Calculated properties

| compound | symmetry | system | functional | remark | result |
|---|---|---|---|---|---|
| monoclinic InGaZnO4 | P2/m | phosphorus replacing oxygen (PO), cation-ordered phase, lowest-total-energy configuration at each defect charge | r2SCAN | not checked against measurements | lowest principal value of the elastic dipole (positive if it expands the crystal) (charge +1, Fermi level at the valence band top) 7.5 eV; middle principal value of the elastic dipole (positive if it expands the crystal) (charge +1, Fermi level at the valence band top) 15.5 eV; highest principal value of the elastic dipole (positive if it expands the crystal) (charge +1, Fermi level at the valence band top) 30.3 eV |
| pristine (100) surface of TiN | - | reaction IMe → C5H7N2* + H* (by C-H scission, with the H going to the surface's N; IMe = 1,3-dimethylimidazol-2-ylidene), 1.16 nm² periodic slab model | rev-vdW-DF2//r2SCAN+rVV10 | r2SCAN+rVV10 missed its lab check on barriers | activation barrier (from the adsorbed state) 1.00 eV; transition-state energy (relative to the separated reactants) -0.40 eV |
| tetragonal CaPd2As2 | I4/mmm | r2SCAN lattice parameters and atomic positions | r2SCAN | - | mean Fermi velocity 7.15 ×10⁵ m/s |
| low quartz (SiO2) | - | fluorine–fluorine complex (FO–FO), charge +1, spin 1/2, about C1 symmetry, nucleus: F with 2 Si at 1.68 to 1.86 Å, part of the defect, 4.56 Å from the atom with the most spin | HSE06 | this charge is never the stable one; in a test radical the isotropic part was over 25% off the all-electron value | principal ¹⁹F hyperfine value (smallest in size) 11.5 MHz; principal ¹⁹F hyperfine value (middle in size) 11.9 MHz; principal ¹⁹F hyperfine value (largest in size) 18.5 MHz; core-polarization part of the isotropic ¹⁹F hyperfine coupling 0.01 MHz |
| regular network Zn-O bond near the interface of a-InGaZnO4 with an a-HfO2 overlayer | - | 0.4 Å into the amorphous HfO2 from interface 1, total charge 0, reaction: Zn-O + H2O → Zn-OH + H-O | HSE06 + transition-state theory with a kT/h prefactor | one path at one site in one model; not checked against measurements | log10 of the zero-point-corrected forward rate per second (at 125 °C) -3.3; log10 of the zero-point-corrected forward rate per second (at 400 °C) 3.6; log10 of the zero-point-corrected reverse rate per second (at 125 °C) -6.4; log10 of the zero-point-corrected reverse rate per second (at 400 °C) 1.7 |
| gas-phase DEA channel WF3(NH2) + e⁻ → WF3⁻ + NH2 | - | - | B2GP-PLYP-D3(BJ)//ωB97X-D3(BJ) | not checked against measurements | thermochemical threshold energy at 0 K 2.59 eV |
| reaction IrO(EtCp)* → IrO* + (EtCp)* on Ir(111) | - | - | RPBE//rev-vdW-DF2 | this method puts whole depositions too far uphill | reaction energy (each species adsorbed separately) -0.55 eV |
| polar orthorhombic (Pca21) ZrO2 with Ca on 3.12% of the cation sites and compensating vacancies on 1.56% of the O sites | - | (001) film at +1% biaxial strain, one quasi-random Zr31CaO63 cell | PBEsol | not checked against measurements | mean static permittivity (at fixed strain) 27.5; static permittivity normal to the film (at fixed strain) 29.2; mean optical permittivity 5.43; static permittivity along the long axis a (at fixed strain) 23.3; static permittivity along b (at fixed strain) 30.1; static permittivity along the polar axis c (at fixed strain) 29.2 |
| monoclinic Sc7Cl10 | C2/m | - | rev-vdW-DF2 | not checked against measurements; has imaginary modes; open d shells are described poorly without a U | harmonic enthalpy of formation at 298 K (from solid Sc and Cl2 gas at 1 bar) -1.867 eV/atom |
| hydroxylated monoclinic HfO2(-111), with 2.3 terminal OH and 2.3 bridging OH per nm² | - | surface O atom (bonded to H and Hf, and to Ta of the adsorbate; 0.1 Å above the adsorbate-free surface's top heavy atom) beside intact adsorbed Ta(NMe2)5, coverage 0.76 per nm² | r2SCAN on r2SCAN+rVV10 geometries | at best metastable, as a reacted form is lower | Bader charge of O (ground state) -1.32 e; Bader charge of O (with the core hole, counting its charge) -0.88 e |
| reaction AlH(N(CH3)2)* → AlH* + N(CH3)2* on Al-terminated γ-TiAl(110) | - | - | RPBE//rev-vdW-DF2 | - | activation barrier from the adsorbed reactant 0.70 eV |
| bare tungsten(110) | - | tetrakis(dimethylamido)hafnium adsorbed on a full inhibitor layer of trimethylamine (bound by NMe3 → C3H8N* + ½ H2; 3.4 per nm²), less one molecule per cell,, 1.48 nm² periodic slab model | r2SCAN+rVV10 | - | shortest distance from the molecule's H to the surface's W 2.60 Å; height of the precursor's Hf above the undisturbed layer's top heavy atom 3.0 Å; net Bader charge of the adsorbed molecule -0.04 e |
| pair of neutral Cu and Br atoms in vacuum | - | for the lowest state found, signed by the polarity of the bromine end | scalar-relativistic r2SCAN | - | dipole moment (1.2 Å apart) -1.79 D; dipole moment (1.3 Å apart) -2.17 D; dipole moment (1.4 Å apart) -2.45 D; dipole moment (1.5 Å apart) -2.68 D; dipole moment (1.6 Å apart) -2.88 D; dipole moment (1.8 Å apart) -3.31 D |
| GaF3(01-12) at its fivefold site | - | reaction Ga* + 3 F* + 2 SiCl4(g) → Ga vacancy + GaFCl2(g) + 2 SiFCl3(g) at a top Ga atom (originally bonded to 5 F), 2.01 nm² cell | rev-vdW-DF2//r2SCAN+rVV10 | r2SCAN+rVV10 missed its lab check on which materials etch | overall reaction energy per atom removed 2.00 eV |
| an isolated pair of neutral He and V atoms | - | lowest electronic state found, head-on collision, by centre-of-mass energy | scalar-relativistic ωB97M-V | not checked against measurements | distance of closest approach (at 1000 eV) 0.2131 Å; distance of closest approach (at 3000 eV) 0.1108 Å |
| gaseous Mo(CO)3(PMe3)⁺ | - | cation of: tricarbonyl(trimethylphosphine)molybdenum | ωB97M-V//ωB97X-D3(BJ) | - | ground-state spin multiplicity 2 |
| NiH(tmeda)Cl adsorbed on Al/Ni-terminated NiAl(110) | - | tmeda: tetramethylethylenediamine | rev-vdW-DF2 | this method missed its lab check | formation energy (against Ni(s), CH4(g), NH3(g), HCl(g) and H2(g)) 3.13 eV |
| freestanding (110)-oriented nonpolar Pbcn Hf0.5Zr0.5O2 thin film with a thickness of 4 cation layers | - | Miller indices referred to a 5.0 × 5.7 × 5.2 Å cell, alternating Hf and Zr planes, clean surface | r2SCAN+rVV10 | not checked against measurements; the k-mesh can miss a band edge | ionisation energy (mean of both faces) 6.65 eV; electron affinity (mean of both faces) 2.10 eV; theoretical band gap (counting any surface states) 4.55 eV |
| pair of neutral Mg and Pd atoms in vacuum | - | lowest-energy spin-unrestricted solution found | scalar-relativistic r2SCAN | - | net number of unpaired spins (2.2 Å apart) 0.00 |
| the reaction Ni(Cp)* + O* → Ni* + cyclo[CH(O)CHCHCHCH]* on Ni(111) | - | - | harmonic transition-state theory on rev-vdW-DF2 | this method missed its lab check on barriers; the path may rise further; only an estimate, as no saddle converged | log10 of the forward rate constant in s⁻¹ (200 °C, per site at unit coverages) -3.9; log10 of the forward rate constant in s⁻¹ (300 °C, per site at unit coverages) -1.2; log10 of the forward rate constant in s⁻¹ (400 °C, per site at unit coverages) 0.6; log10 of the backward rate constant in s⁻¹ (300 °C, per site at unit coverages) 10.4 |
| wurtzite Al0.67Sc0.33N with Ca on 18.8% of the cation sites and compensating vacancies on 6.25% of the N sites | - | fully relaxed, single Al23Sc16Ca9N45 SQS | r2SCAN+rVV10 | not checked against measurements | lattice constant a 3.445 Å; lattice constant c 4.827 Å |
| Al(CH3)2Cl* dissociation to Al(CH3)Cl* and CH3* on the Al-terminated θ-CuAl2(001) surface at an acac precoverage of 2.2 nm⁻² | - | 1.83 nm² cell, acac: acetylacetonate | RPBE//rev-vdW-DF2 | the layer has a lower arrangement that the search missed; the surface itself rearranges; any barrier to entering the layer is left out | energy of the transition state relative to the gas-phase reactant 1.29 eV |
| aqueous cleavage of the Si-O bond of Si(CH3)3-OSi(OH)3 (a cluster model of a silylated oxide or low-k film) by water (helped by ethylenediamine) | - | explicit solvation by 3 further H2O, 1 mol dm⁻³ etchant, by an associative mechanism | ωB97M-V/C-PCM//B3LYP-D4 | this method missed its lab check; the change with temperature is unreliable | log10 of the Eyring rate per bond in s⁻¹ (80 °C, 1 mol/L of etchant) -3.3 |
| CH3C(O)CHCHCHCHCH adsorbed on Mo(110) | - | - | rev-vdW-DF2 | this method missed its lab check | formation energy (against CH4(g), H2O(g) and H2(g)) 3.80 eV |